DFT results

Within DFT (PBEsol), the polar Pca2₁ phase of HfO2 with 6.25 cat.% Y and compensating vacancies on 1.56% of O sites ((111) epitaxial film, biaxial strain of +1%, alloy modelled by one Hf30Y2O63 SQS, spatially uniform switching where the spacer layers turn polar and the polar layers turn into spacers) (remark: not checked against measurements) is found to have a total energy change on polarization reversal with the dopant configuration frozen of 13.7 meV per formula unit and a switched charge density along c divided by two (Ps) of 46.6 μC cm⁻².